Calculations on a cubic Ru3RhSi4(110) slab (space group Im-3m) with r²SCAN yield a surface energy of 1.10 J/m2.